Calculated properties

RuxGe1−xO2 (x = 0.25) [P4_2/mnm, tetragonal], random alloy; r²SCAN; average Ru–O nearest-neighbor distance 1.96 Å; average Ge–O nearest-neighbor distance 1.90 Å
TixZr1−xS2 (x = 0.487) [P-3m1, trigonal], random alloy; r2SCAN+rVV10; average Ti–S nearest-neighbor distance 2.44 Å; average Zr–S nearest-neighbor distance 2.55 Å
Al0.75Ga0.25N [P63mc], random alloy; r²SCAN; average Al–N nearest-neighbor distance 1.89 Å; average Ga–N nearest-neighbor distance 1.94 Å
Pt3In0.75Zn0.25 [Pm-3m, cubic], random alloy; r²SCAN; average Pt–In nearest-neighbor distance 2.83 Å; average Pt–Zn nearest-neighbor distance 2.78 Å
WxMo1−xSi2 (x = 0.238) [I4/mmm, tetragonal], random alloy; r²SCAN; average W–Si nearest-neighbor distance 2.61 Å; average Mo–Si nearest-neighbor distance 2.61 Å
HfxCr1−xN (x = 0.75) [Fm-3m, cubic], random alloy; r²SCAN; average Hf–N nearest-neighbor distance 2.24 Å; average Cr–N nearest-neighbor distance 2.19 Å
NiMgGeO4 [Fd-3m], random alloy; r2SCAN+U; average Ni–O nearest-neighbor distance 2.07 Å; average Mg–O nearest-neighbor distance 2.06 Å
ZnO1−xTex (x = 0.067) [F-43m, cubic], random alloy; r²SCAN; average Zn–O nearest-neighbor distance 1.99 Å; average Zn–Te nearest-neighbor distance 2.49 Å
(GaxCo1−x)2O3 (x = 0.75) [C2/m, monoclinic], random alloy; r²SCAN; average Ga–O nearest-neighbor distance 1.93 Å; average Co–O nearest-neighbor distance 1.90 Å
MgTe1−xSex (x = 0.375) [P6_3mc, hexagonal], random alloy; r2SCAN+rVV10; average Mg–Te nearest-neighbor distance 2.77 Å; average Mg–Se nearest-neighbor distance 2.60 Å
Zr2NiPAs [P6_3/mmc, hexagonal], random alloy; r²SCAN; average Zr–P nearest-neighbor distance 2.62 Å; average Zr–As nearest-neighbor distance 2.69 Å; average Ni–P nearest-neighbor distance 2.17 Å; average Ni–As nearest-neighbor distance 2.26 Å
BaZrxSn1−xO3 (x = 0.238) [Pm-3m, cubic], random alloy; r²SCAN; average Zr–O nearest-neighbor distance 2.09 Å; average Sn–O nearest-neighbor distance 2.07 Å
MgTixGe1−xO3 (x = 0.5) [R-3, rhombohedral], random alloy; r²SCAN; average Ti–O nearest-neighbor distance 1.97 Å; average Ge–O nearest-neighbor distance 1.92 Å
GeS0.75Se0.25 [Pnma], random alloy; r2SCAN+rVV10; average Ge–S nearest-neighbor distance 2.43 Å; average Ge–Se nearest-neighbor distance 2.55 Å
(GaxGd1−x)2O3 (x = 0.9585) [C2/m, monoclinic], random alloy; r²SCAN; average Ga–O nearest-neighbor distance 1.94 Å; average Gd–O nearest-neighbor distance 2.26 Å
ZnGe(As1−xPx)2 (x = 0.893) [I-42d, tetragonal], random alloy; r²SCAN; average Zn–As nearest-neighbor distance 2.43 Å; average Zn–P nearest-neighbor distance 2.36 Å; average Ge–As nearest-neighbor distance 2.41 Å; average Ge–P nearest-neighbor distance 2.34 Å
Hf2Ge0.5Si0.5 [I4/mcm, tetragonal], random alloy; r²SCAN; average Hf–Ge nearest-neighbor distance 2.82 Å; average Hf–Si nearest-neighbor distance 2.80 Å; average NN distance d(Ge–Ge) 2.65 Å; average Ge–Si nearest-neighbor distance 2.61 Å; average NN distance d(Si–Si) 2.57 Å
GaxRu1−xAs (x = 0.867) [F-43m, cubic], random alloy; r²SCAN; average Ga–As nearest-neighbor distance 2.46 Å; average Ru–As nearest-neighbor distance 2.37 Å
(ScxGd1−x)2O3 (x = 0.875) [Ia-3, cubic], random alloy; r²SCAN; average Sc–O nearest-neighbor distance 2.13 Å; average Gd–O nearest-neighbor distance 2.27 Å
Al3.778B0.222C3 [R-3m, rhombohedral], random alloy; r²SCAN; average Al–C nearest-neighbor distance 2.06 Å; average B–C nearest-neighbor distance 2.06 Å
Ti0.938V0.062O2 [Pbca], random alloy; r²SCAN; average Ti–O nearest-neighbor distance 1.96 Å; average V–O nearest-neighbor distance 1.94 Å
WxV1−xS2 (x = 0.75) [R3m, rhombohedral], random alloy; r2SCAN+rVV10; average W–S nearest-neighbor distance 2.40 Å; average V–S nearest-neighbor distance 2.36 Å
InN1−xAsx (x = 0.062) [P6_3mc, hexagonal], random alloy; r²SCAN; average In–N nearest-neighbor distance 2.17 Å; average In–As nearest-neighbor distance 2.51 Å
LaTixY1−xO3 (x = 0.5) [Pnma, orthorhombic], random alloy; r2SCAN+U; average Ti–O nearest-neighbor distance 2.09 Å; average Y–O nearest-neighbor distance 2.23 Å
MoxSn1−xO2 (x = 0.25) [P4_2/mnm, tetragonal], random alloy; r2SCAN+U; average Mo–O nearest-neighbor distance 2.04 Å; average Sn–O nearest-neighbor distance 2.06 Å
NbxV1−xSi2 (x = 0.5) [P6_222, hexagonal], random alloy; r²SCAN; average Nb–Si nearest-neighbor distance 2.67 Å; average V–Si nearest-neighbor distance 2.62 Å
(YxLa1−x)2O3 (x = 0.75) [Ia-3, cubic], random alloy; r²SCAN; average Y–O nearest-neighbor distance 2.30 Å; average La–O nearest-neighbor distance 2.41 Å
AgGaxIn1−xO2 (x = 0.633) [R-3m, rhombohedral], random alloy; r²SCAN; average Ga–O nearest-neighbor distance 2.01 Å; average In–O nearest-neighbor distance 2.16 Å
InxGa1−xSe (x = 0.5) [P-6m2, hexagonal], random alloy; r2SCAN+rVV10; average NN distance d(In–In) 2.76 Å; average In–Ga nearest-neighbor distance 2.61 Å; average In–Se nearest-neighbor distance 2.64 Å; average NN distance d(Ga–Ga) 2.46 Å; average Ga–Se nearest-neighbor distance 2.47 Å
Ba3Bi0.5Sb0.5N [P6_3/mmc, hexagonal], random alloy; r2SCAN+rVV10; average Ba–Bi nearest-neighbor distance 3.91 Å; average Ba–Sb nearest-neighbor distance 3.90 Å
Ni0.875Mg0.125O [Fm-3m], random alloy; r2SCAN+U; average Ni–O nearest-neighbor distance 2.09 Å; average Mg–O nearest-neighbor distance 2.09 Å
Nb3Si1.5Ga0.5 [P4/mbm, tetragonal], random alloy; r²SCAN; average Nb–Si nearest-neighbor distance 2.66 Å; average Nb–Ga nearest-neighbor distance 2.70 Å; average NN distance d(Si–Si) 2.42 Å; average Si–Ga nearest-neighbor distance 2.44 Å; average NN distance d(Ga–Ga) 2.44 Å